Q: What does DFT-r2SCAN give for LiPa8S17 (space group C2/m)?
A: The N_6d(E_F) of Pa in states/(eV·Pa atom) is 0.11, the N_5f(E_F) of Pa in states/(eV·Pa atom) is 1.19 and the N_3p(E_F) of S in states/(eV·S atom) is 0.025.